{"compound": "the aqueous cleavage of the Si-Si bond of SiH(GeH3)2-SiH3 (a cluster model of SiGe) by water", "system": "3 further explicit waters, in pure water, direct path with no adduct", "method": "r2SCAN-D4/SMD//B3LYP-D4", "remark": "this method missed its lab check", "Gibbs energy of activation at 25 °C taken as the largest increase from the reactants or any preceding minimum [kJ mol⁻¹]": 144.0, "log10 of the reaction rate per bond in 1/s from the Eyring equation for pure water at 25 °C": -12.4}
{"compound": "Al3Nb", "space_group": "I4/mmm", "system": "randomly placed Al vacancies, D022 structure, 12.0 per 100 lattice sites, or 16% of the Al sites, atoms at rest, averaged over directions", "method": "LDA + Kubo-Greenwood on PBEsol geometries", "remark": "not checked against measurements; may be somewhat high, as the method gives the perfect crystal a resistivity too; the host has few or slow carriers, so it may be off severalfold; the lattice partly rebuilt itself on relaxing; a cell changed shape, which a film might not allow; not fully relaxed", "ρ0 [μΩ·cm]": 241, "residual resistivity per unit defect concentration [μΩ cm per % of sites]": 20}